DFT results

At the r²SCAN+rVV10 level, Sr11Sb4Te5 [No. 9] shows a K_0 of 34 GPa.
According to HSE06, ZnIn2GeN4 [No. 121] has a theoretical energy gap of 1.57 eV.
At the r²SCAN level, YScGa [No. 139] shows a modulus of elasticity in shear of 47 GPa and a Young modulus of 115 GPa.
At the r²SCAN+rVV10 level, the (112) RhCuAl2 surface [No. 67] shows a workfunction of 4.66 eV.
At the HSE06 level, NaBaSnTaO6 [P42/mmc] shows a formation enthalpy of -2.48 eV/atom.
According to r²SCAN, Hf3Ti9Sn3C8As3 [Pm] has a mass per unit volume of 7.25 g/cc, a decomposition energy (negative if stable) of 86 meV per atom, a cohesive energy (E_coh) of 6.25 eV/atom and a density of states at the Fermi level of 0.35 per eV per atom.
According to r²SCAN, Sr10PbBi4HfO24 [P-1] has a decomposition energy (negative if stable) of 6 meV per atom and a cohesive energy (E_coh) of 4.96 eV/atom.
At the r²SCAN+rVV10 level, the (011) LiBa4BiTe3 surface [No. 62] shows a surface formation energy of 0.58 J m⁻².